DFT results

Q: What does HSE06 ΔSCF on r²SCAN+rVV10 geometries give for a surface Hf atom (bonded to 6 O, and to O of the adsorbate; 1.8 Å below the adsorbate-free surface's top heavy atom; one of 2 alike) beside reacted CO2 (turned into CHO3 (with OH from the slab, on Hf)) on hydroxylated monoclinic HfO<sub>2</sub>(-111) surface (2.3 terminal OH/nm², 2.3 bridging OH/nm²) (adsorbed at an areal density of 0.76/nm²) (remark: its lab check passed, but had no case like this; its calibration, in a metal, may not carry over; other products may be lower; less sure for a transition metal in a compound)?
A: The core-level Hf 4f7/2 binding energy (from the vacuum level of the adsorbate-free surface, calibrated to one measured line) is 21.44 eV.